Relaxed structures from a DFT study of an ordered monolayer of the thiol C10H5F17S (R-SH → RS* + H*, R = 1H,1H,2H,2H-perfluorodecyl, H* on a surface anion) on bare GaN(10-10)

They can include metastable forms, forms that only their symmetry keeps from distorting, and reference structures, such as a clean host or a free molecule. Many lattices were held, and may come from another functional. Learned potentials proposed many of the starting structures, and made any amorphous part.

A slab (10 C, 17 F, 24 Ga, 5 H, 24 N and 1 S atoms), relaxed in rev-vdW-DF2 with the first 24 atoms held:
81
Lattice="8.3763 4.5474 0 -2.4687 4.5474 0 0 0 42" pbc="T T F"
N 0.464 2.475 1
N 3.256 3.991 1
N 6.048 5.507 1
Ga 1.319 0.9 1.248
Ga 4.111 2.416 1.248
Ga 6.903 3.932 1.248
Ga -1.228 2.262 1.797
Ga 1.564 3.777 1.797
Ga 4.356 5.293 1.797
N -2.155 3.97 1.881
N 0.637 5.486 1.881
N 3.429 7.002 1.881
N -0.935 1.723 3.729
N 1.857 3.239 3.729
N 4.649 4.754 3.729
Ga -0.011 0.02 3.779
Ga 2.781 1.536 3.779
Ga 5.573 3.052 3.779
Ga 0.163 3.03 4.622
Ga 2.955 4.546 4.622
N -0.769 4.747 4.649
Ga 5.747 6.062 4.622
N 2.023 6.263 4.649
N 4.815 7.778 4.649
Ga 4.192 2.283 6.507
N 0.449 2.462 6.477
N 3.273 4.001 6.475
Ga -1.085 5.296 6.519
N 6.046 5.511 6.533
Ga 4.523 8.339 6.538
Ga 1.554 3.793 7.344
Ga -1.223 2.293 7.448
Ga 4.331 5.306 7.432
N 0.638 5.506 7.393
N -2.168 3.998 7.468
N 3.406 7.025 7.458
N 1.876 3.211 9.14
Ga 0.267 6.023 9.254
Ga 3.167 7.6 9.34
N -0.889 1.718 9.376
Ga -2.43 4.539 9.432
N 4.622 4.723 9.372
Ga 5.688 6.194 10.005
Ga 0.205 3.159 10.147
Ga 2.86 4.503 10.176
N -0.735 4.764 10.224
N 2.018 6.247 10.158
N 4.812 7.784 10.244
H 1.841 6.542 11.128
S 1.9 3.351 12.072
H 0.765 5.446 12.606
F 4.078 5.626 13.052
C 1.174 4.605 13.184
F 2.527 7.191 13.337
H 0.309 4.1 13.64
C 3.132 6.106 13.942
F 6.947 4.194 14.296
C 2.101 5.057 14.312
F 6.063 7.188 14.403
H 2.63 4.198 14.754
C 4.98 7.722 15.046
H 1.483 5.506 15.104
C 3.89 6.608 15.214
F 0.659 1.056 15.367
F 4.478 5.509 15.785
F -0.57 3.892 16.047
F 2.945 7.095 16.088
C -1.644 4.678 16.358
C 5.452 8.318 16.431
F 2.474 2.59 16.695
F 6.908 4.523 16.949
F 5.716 7.285 17.285
F 1.056 5.351 17.506
C 1.137 0.893 17.703
C 2.494 1.673 17.713
F 0.144 1.798 17.935
F -1.306 4.536 18.725
F 3.965 3.138 18.845
C 2.82 2.444 19.037
F 1.841 3.311 19.365
F 0.531 6.125 20.056
